Calculated properties

Calculations on rhombohedral Bi2MgTe4 (#166) with Boltzmann equation in r2SCAN+rVV10 yield a r2SCAN BTE phonon thermal conductivity κ_ph in the direction of poorest heat conduction at 300 K of 0.63 W/m-K, an average frequency-normalised phonon linewidth at 300 K (Boltzmann transport, r2SCAN) of 3.67 % and an orientation-averaged phonon thermal conductivity at 300 K from r²SCAN Boltzmann transport calculations of 1.45 W/m-K.